We ran DFT-HSE06 on Ga_Hf defect near the interface between amorphous HfO2 and the amorphous InGaZn4O7 beneath it (6.0 Å into the amorphous HfO2 from interface 2, at a site bonded to 6 O) (remark: one site in one model) and found that its net magnetic moment (spin only) in charge state -1 is 0.00 Bohr magnetons, its shortest bond distance from the Ga atom, to a neighbouring O, charge state -1 is 1.842 Å and its IAO-based partial atomic charge on Ga at total charge -1 is 1.05 e.

We ran DFT-HSE06 on C on Si's site near the interface of nitrided SiO2 on the polar faces of 4H-SiC (0.7 Å into the 4H-SiC from interface 1, the Si face, (0001), of 4H-SiC against nitrided SiO2, at a site bonded to 3 C + 1 N) (remark: one site in one model) and found that its net magnetic moment (spin only) in charge state 0 is 0.00 Bohr magnetons, its shortest bond distance from the C atom, to a neighbouring N, charge state 0 is 1.535 Å and its IAO-based partial atomic charge on C at total charge 0 is 0.19 e.

We ran DFT-HSE06 on a near-interface Ge vacancy in GeO2/Ge(001) (0.1 Å into the amorphous GeO2 from interface 2, at a site bonded to 1 Ge + 3 O) (remark: one site in one model; the defect moves or rebonds away from this site) and found that its net magnetic moment (spin only) in charge state -2 is 0.00 Bohr magnetons and its min. O-Ge distance across vacancy (charge state -2) is 1.74 Å.

We ran DFT-HSE06 on a Si vacancy with added 4 H near the interface of HfO2/SiO2 on Si(001) (3.0 Å into the Si from interface 1, the upper (001) face of Si against SiO2) (remark: one site in one model) and found that its net magnetic moment (spin only) in charge state 0 is 0.00 Bohr magnetons.

We ran DFT-HSE06 on a V_O–H complex near the o-Hf0.5Zr0.5O2(100)/a-SiO2 interface (1.8 Å into the orthorhombic Hf0.5Zr0.5O2 from interface 2) (remark: one site in one model) and found that its net magnetic moment (spin only) in charge state 0 is 1 Bohr magnetons, its shortest bond distance from the H atom, to a neighbouring Zr, charge state 0 is 2.002 Å, its IAO-based partial atomic charge on H at total charge 0 is -0.31 e and its largest Hirshfeld atomic magnetic moment, on Zr, in charge state 0 is 0.56 Bohr magnetons.

When an O vacancy with added N near the interface of monoclinic HfO2(001) on amorphous SiO2 (2.5 Å into the monoclinic HfO2 from interface 1) is calculated with DFT-HSE06 (remark: one site in one model), the net magnetic moment (spin only) in charge state 0 is 1 Bohr magnetons, the shortest bond distance from the N atom, to a neighbouring Hf, charge state 0 is 2.107 Å, the IAO-based partial atomic charge on N at total charge 0 is -0.72 e and the largest Hirshfeld atomic magnetic moment, on N, in charge state 0 is 0.60 Bohr magnetons.

We ran HSE06+D3(BJ) on O at an interstitial site near the interface between the WS2 monolayer and its amorphous HfO2 overlayer (0.1 Å into the monolayer WS2 from interface 1, bonded to 1 S at charge 0, bonded to 1 H + 1 Hf at charge -2) (remark: one site in one model; the defect moves or rebonds away from this site) and found that its net magnetic moment (spin only) in charge state -2 is 0.00 Bohr magnetons, its shortest bond distance from the O atom, to a neighbouring H, charge state -2 is 0.994 Å and its IAO-based partial atomic charge on O at total charge -2 is -0.83 e.